Computed values

compound	symmetry	system	functional	remark	result
HfZrMo4N6	P3m1	+1.6% biaxial strain in the (0001) plane	GGA-PBEsol	-	average DOS within approximately ±0.4 eV of the Fermi level 0.411 states/eV per atom
VMnCoAl	F-43m, No. 216	at the lattice parameters of NbMnCoAl	rSCAN	-	calculated smallest direct gap 0.445 eV
GaAlO3	R3c, No. 161	-1.5% biaxial strain parallel to (0001)	GGA-PBEsol	-	(0001) out-of-plane strain 0.961 %
Sr3HfZr2O9	P4/mmm	+2% uniaxial strain along [001]	r²SCAN	-	avg. transverse strain εT -0.356 %
AgCuO	Cmme, No. 67	-	DFT-LDA	doubtful: it relaxed to a cell whose proportions differ from the given one's by over 8%	average volume per atom 14.2 Å^3/atom
ZnSnO2	P4mm, No. 99	-	MACE-MPA-0+D3(BJ) (machine-learned potential)	-	average volume per atom 16.5 Å^3/atom
CdZrSb2	R3m, No. 160	-	r2SCAN+rVV10	doubtful: it includes the strain energy of another functional's geometry	formation energy -0.09 eV per atom
antifluorite dimagnesium stannide	Fm-3m, No. 225	-	AM05	doubtful	average DOS within approximately ±0.2 eV of the Fermi level 0.077 states/eV per atom